Computed values

| Crystal | Method | Remark | Result |
|---|---|---|---|
| the gas-phase reaction [CdF2]2 → 2 CdF2 | PBE0-D3(BJ) | not checked against measurements | heat of dissociation at 298 K 127.2 kJ/mol; reaction entropy at 298 K and 1 bar 130 J/(mol K) |
| gas-phase reaction [Mg(tBu)2]2 → 2 Mg(tBu)2 | r2SCAN-D4//PBE0-D3(BJ) | not checked against measurements | heat of dissociation at 298 K 130.7 kJ/mol |